Calculated properties

LDA run on GaAl3In3P2As5 (Cm) (remark: doubtful: it includes the strain energy of another functional's geometry) finished: enthalpy of mixing ΔH_mix from the Cm end members In3Al4P2As5 and In3Ga4P2As5 = 1.900 meV atom⁻¹